DFT results

Ti2RuIr2Ge2 [R3m] | DFT (r2SCAN) | G-modulus: 102 GPa | E: 265 GPa
LiCdAlTe3 [C222] | r2SCAN+rVV10 | atomic volume: 31 Å³/atom
ordered BeTe0.5Se0.5 [Pna2_1] | DD-r2SCANH with spin-orbit coupling | calculated band gap Eg: 3.6 eV
(-212) Pb7SnTe8 surface [P-1] | r2SCAN+rVV10 | γ_surf: 0.3 J/m2
Zr12CdTlC6Te4 [Amm2] | DFT (r2SCAN) | bulk elastic modulus: 127 GPa
FeInV2O8 [Pnnm] | a search for hops corrected in HSE06 (with a learned potential, which alone relaxed some or all structures) | lowest barrier to long-range interstitial H migration with the HSE06 hybrid functional: 0.09 eV
Li8NiMn3O12 [P2] | r2SCAN+rVV10 | atomic volume: 8 Å³/atom
BaAl2Se4 [Cccm] | r2SCAN+rVV10 | volumetric mass density: 4.21 g/cm3 | energy relative to the most stable decomposition products: -57 meV/atom | cohesive energy (E_coh): 4.45 eV/atom [expt.: BaAl2Se4 (P4/nnc): density 4.18 g/cm³ (directly measured density)]
SnSO4 [Pnma] | r2SCAN+rVV10 | volumetric mass density: 4.31 g/cm3 | energy relative to the most stable decomposition products: 54 meV/atom | cohesive energy (E_coh): 4.51 eV/atom [expt.: density 4.15 g/cm³ (orthorhombic, 298 K)]
GaCr3O6 [R3] | hybrid DFT (HSE06) | calculated band gap Eg: 4.6 eV
CsBO2 [R-3c] | DFT (r2SCAN) | calculated min. direct gap: 4.40 eV
CaCdZnAs2 [P3m1] | DFT (r2SCAN) | volumetric mass density: 5.39 g/cm3 | energy relative to the most stable decomposition products: 36 meV/atom | cohesive energy (E_coh): 2.81 eV/atom
ThCo5 [P6/mmm] | r2SCAN, from the Fermi surface | mean free-carrier plasma frequency ωpl: 3.42 eV
ScAl2Te4 [R-3m] | optB88-vdW | total magnetic moment per atom: 0.0 Bohr magnetons per atom
Ba3Ta4O12 [Im-3m] | DFT (r2SCAN) | bulk elastic modulus: 204 GPa
Bi4MgO8 [P-1] | hybrid DFT (HSE06) | calculated min. direct gap: 1.86 eV
(112) ScTaIr2SnTe surface [P-4m2] | DFT (r2SCAN) | Ead (intact CH4, r2SCAN): -0.29 eV
MnIn2I4 [I-42m] | r2SCAN+U+rVV10 | G-modulus: 4 GPa | E: 11 GPa
Mg3Ga3N5 [R-3m] | hybrid DFT (HSE06) | heat of formation: -0.6 eV/atom
TlVO3 [P-1] | DFT (r2SCAN) | heat of formation: -2.1 eV/atom
Mo2N [I41/amd] | DFT (r2SCAN) | G-modulus: 94 GPa | E: 257 GPa [expt.: Mo2N (fcc, Fm-3m): Young's modulus 401 GPa (film, nanoindentation)]
NiPd3Te4Se4 [P3m1] | r2SCAN+rVV10 | G-modulus: 27 GPa | E: 72 GPa
NaHf2TaAl10Si [P4/nmm] | DFT (r2SCAN) | total magnetic moment per atom: 0.0 Bohr magnetons per atom
Mg6B14O26(SO4) [R3] | DFT (r2SCAN) | crystal elongation from the Wulff construction: 1
NbXeF7 [P-1] | hybrid DFT (HSE06) | calculated band gap Eg: 5.0 eV
InGa2Te3 [C2/m] | hybrid DFT (HSE06) | calculated min. direct gap: 1.50 eV | calculated Eg (with SOC): 1.44 eV
GdLuGaAlO6 [P2_1] | hybrid DFT (HSE06) (remark: the magnetic order is undecided) | total magnetic moment per atom: 0.0 Bohr magnetons per atom
(100) Li2ZnNi3O8 surface [P2_13] | PET-MAD, on structures that it relaxed and DFT didn't (remark: on (100), C next to Ni, H to O) | MLIP energy of adjacent coadsorbed CH4 fragments (MLIP-relaxed structures): -1.19 eV
(10-11) palmierite-type Ba3Nb2O8 surface | DD-RSH-CAM, as a correction to r2SCAN+rVV10 (remark: about 1.4 eV more on a face of like energy) | ionisation energy (DD-RSH-CAM): 6.76 eV | depth of the DD-RSH-CAM conduction band minimum below the vacuum level: -0.93 eV
BaHg [Pm-3m] | DFT (r2SCAN) | volumetric mass density: 7.77 g/cm3 | energy relative to the most stable decomposition products: -46 meV/atom | cohesive energy (E_coh): 1.84 eV/atom | DOS at the Fermi level: 0.69 per eV per atom
Sb2SeS2 [C2/m], (100) surface | r2SCAN+rVV10 | ionization potential: 5.6 eV
Na3SbO4 [P2/c], sodium self-interstitial (Na_i) | DFT (r2SCAN) | Na binding energy (one added atom): -1.43 eV | single-Na insertion potential: -1.43 V | partial atomic volume of a single added Na atom: 19.5 Å3 | ΔM_tot of the cell on adding one Na atom: 0.98 μB